First-principles data

At the PBE level, a two-dimensional (2D) nanosheet of WS2 (tungsten(IV) sulfide) (bilayer, one layer rotated by 180°, S directly above W) shows an E_vac − E_VBM of 5.26 eV. At the LDA level, a sheet of InSe shows an E_vac − E_VBM of 6.22 eV.